Simulation summary

## LaAgW2O8 (11-1) surface (space group C2/m), outermost layer 2 O, subsurface WO, from the bulk band edges
HSE06 results
ionization energy: 7.2 eV

## HgIn4As4Se (space group R3m), Dy_Hg center
HSE06 results
remark: 4f levels left out
transition level above valence band (+1/0): 0.30 eV
transition level below conduction band (+1/0): 0.00 eV

## Sr3NF3 (210) surface (space group Pm-3m), outermost layer SrF2, subsurface Sr2NF, from the bulk band edges
HSE06 results
ionization energy: 2.8 eV

## TbRhIn5 (112) surface (space group P4/mmm), outermost layer 2 In, subsurface TbRhIn
r2SCAN results
work function: 4.2 eV

## ordered Ba1.5Sr0.5ZnWO6 (space group R3m), V_O center, on the 9b lattice site at 0.17, 0.83, 0.08
r²SCAN with HSE06 band edges results
remark: further charges may be stable
emission width at 300 K (hole capture at charge 0): 0.71 eV

## HfSiO4, C_i migration, zircon-type, q=+4
RPA+ on r²SCAN's orbitals results
remark: this method missed its lab check
migration barrier (along [0 0 1]): 2.20 eV

## SrZnNiF6 (10-10) surface (space group P-31c), outermost layer Zn (out of ZnNi), subsurface a half layer of F, a half layer of F, Ni (out of ZnNi) and Sr2F4
r²SCAN+U results
moment within spheres of topmost atoms (Ni): 1.75 μB

## Sr2CaO3 (space group P-3m1), H_i center
HSE06 results
transition level above valence band (+1/-1): 3.57 eV
transition level below conduction band (+1/-1): 1.30 eV

## SrIrIn6 (100) surface (space group Pmma), outermost layer a half layer of In, subsurface In
r2SCAN results
mean surface energy: 0.80 J/m²
mean tensile surface stress averaged over directions: 0.4 N/m

## kesterite-type Ag2ZnGeS4, V_Ag center, Wyck. 2c, x/a = 0, y/b = 0.5, z/c = 0.25
HSE06 results
transition level above valence band (+1/0): 0.05 eV
transition level below conduction band (+1/0): 2.11 eV
transition level above valence band (0/-1): 0.12 eV
transition level below conduction band (0/-1): 2.04 eV

## vacancy-ordered double perovskite Cs2PtBr6
r²SCAN+rVV10 results
volume: 33 Å³ per atom

## NbSi (space group Cmcm), (010) surface, ending in Nb over Si
r2SCAN results
tensile surface stress averaged over directions: 4.6 N/m